1. ordered Hf0.5Ti0.5Te2 in P2/m, two-dimensional structure, 2 layers: r2SCAN+D3(BJ) density of states within about 0.2 eV of the Fermi energy 0.270 states/eV per atom
2. MnNi3Ga2 in P-3m1, (10-10) facet, 7.0 Å film: PBEsol density of states within about 0.2 eV of the Fermi energy 0.627 states/eV per atom, degree of spin polarisation around E_F -15.23 %, largest single-site spin moment (m_max) 3.331 Bohr magnetons
3. PdAuIn2 in Fm-3m, (110) facet, 7.0 Å film: r²SCAN density of states within about 0.2 eV of the Fermi energy 0.299 states/eV per atom
4. V2Mo13 in P-1, (001) surface, 12.7 Å film: HSE06 density of states within about 0.2 eV of the Fermi energy 0.535 states/eV per atom
5. BaGa2Ge2 in P-3m1, (10-11) facet, 10.0 Å film: TM density of states within about 0.2 eV of the Fermi energy 0.116 states/eV per atom
6. CoAgCu2 in R3m, (11-20) surface, 7.8 Å film: r²SCAN density of states within about 0.2 eV of the Fermi energy 0.420 states/eV per atom, degree of spin polarisation around E_F -19.96 %, largest single-site spin moment (m_max) 2.067 Bohr magnetons
7. NiNbP2 in P63/mmc: r2SCAN+rVV10 density of states within about 0.2 eV of the Fermi energy 0.402 states/eV per atom
8. Au3In5Sn in Imm2, (010) facet, 13.9 Å film: r²SCAN density of states within about 0.2 eV of the Fermi energy 0.384 states/eV per atom